crystal	symmetry	system	theory	remark	result
orthorhombic Cd1 O4 Zn3	Pmn2_1	n-type conduction	HSE06+SOC	-	Seebeck coefficient α for a doping density of 1e+18/cm³ at 900 K -451 μV/K; Seebeck coefficient α for a doping density of 1e+19/cm³ at 900 K -258 μV/K; Seebeck coefficient α for a doping density of 1e+20/cm³ at 900 K -99 μV/K
tetragonal Ag2SO4 (silver sulphate)	I-42m	p-type carriers	HSE06+SOC	-	Seebeck coefficient α for a doping density of 1e+18/cm³ at 900 K 651 μV/K; Seebeck coefficient α for a doping density of 1e+19/cm³ at 900 K 454 μV/K; Seebeck coefficient α for a doping density of 1e+20/cm³ at 900 K 260 μV/K; Seebeck coefficient α for a doping density of 1e+21/cm³ at 900 K 102 μV/K
tetragonal Sr2GaTaO6 (strontium gallium tantalate)	I4/m	p-type carriers	HSE06+SOC	-	Seebeck coefficient α for a doping density of 1e+18/cm³ at 900 K 836 μV/K; Seebeck coefficient α for a doping density of 1e+19/cm³ at 900 K 637 μV/K; Seebeck coefficient α for a doping density of 1e+20/cm³ at 900 K 439 μV/K; Seebeck coefficient α for a doping density of 1e+21/cm³ at 900 K 243 μV/K
monoclinic Bi1 Sc1 Se3	P2_1/m	p-type carriers	r2SCAN+SOC	The undoped crystal's own electrons and holes change the coefficient by 10 μV/K or more up to 10¹⁸ per cm³ at 600 K and up to 10¹⁹ at 900 K, and the second set's often at heavier doping and lower temperature too. Those values hang on the gap, and on giving electrons and holes the same relaxation time. r2SCAN usually makes a gap too narrow. HSE06 gives these bands a gap of 0.84 eV	Seebeck coefficient α for a doping density of 1e+18/cm³ at 900 K 110 μV/K; Seebeck coefficient α for a doping density of 1e+19/cm³ at 900 K 368 μV/K; Seebeck coefficient α for a doping density of 1e+20/cm³ at 900 K 222 μV/K; Seebeck coefficient α for a doping density of 1e+21/cm³ at 900 K 88 μV/K
RbLi(NH2)2	Pnma	holes	HSE06+SOC	-	Seebeck coefficient α for a doping density of 1e+18/cm³ at 900 K 790 μV/K; Seebeck coefficient α for a doping density of 1e+19/cm³ at 900 K 591 μV/K; Seebeck coefficient α for a doping density of 1e+20/cm³ at 900 K 393 μV/K; Seebeck coefficient α for a doping density of 1e+21/cm³ at 900 K 197 μV/K
alpha-silver gallium oxide	R-3m	n-type conduction	r2SCAN+SOC	The undoped crystal's own electrons and holes change the coefficient by 10 μV/K or more up to 10¹⁸ per cm³ at 900 K, and the second set's often at heavier doping and lower temperature too. Those values hang on the gap, and on giving electrons and holes the same relaxation time. r2SCAN usually makes a gap too narrow. HSE06 gives these bands a gap of 2.01 eV	Seebeck coefficient α for a doping density of 1e+18/cm³ at 900 K -491 μV/K; Seebeck coefficient α for a doping density of 1e+19/cm³ at 900 K -318 μV/K; Seebeck coefficient α for a doping density of 1e+20/cm³ at 900 K -142 μV/K
Mg2TiIr5B2	P4/mbm	holes	r2SCAN+SOC	The undoped crystal's own electrons and holes change the coefficient by 10 μV/K or more up to 10²¹ per cm³ at 300 K, up to 10²¹ at 600 K and up to 10²¹ at 900 K, and the second set's often at heavier doping and lower temperature too. Those values hang on the overlap, and on giving electrons and holes the same relaxation time. r2SCAN can close a real gap	Seebeck coefficient α for a doping density of 1e+18/cm³ at 900 K 16 μV/K; Seebeck coefficient α for a doping density of 1e+19/cm³ at 900 K 16 μV/K; Seebeck coefficient α for a doping density of 1e+20/cm³ at 900 K 16 μV/K; Seebeck coefficient α for a doping density of 1e+21/cm³ at 900 K 17 μV/K
orthorhombic Ca2GeO4 (calcium orthogermanate)	Pnma	p-type carriers	r2SCAN+SOC	The holes are so heavy that they may hop rather than move in bands, which the calculation assumes	Seebeck coefficient α for a doping density of 1e+18/cm³ at 900 K 829 μV/K; Seebeck coefficient α for a doping density of 1e+19/cm³ at 900 K 631 μV/K; Seebeck coefficient α for a doping density of 1e+20/cm³ at 900 K 433 μV/K; Seebeck coefficient α for a doping density of 1e+21/cm³ at 900 K 236 μV/K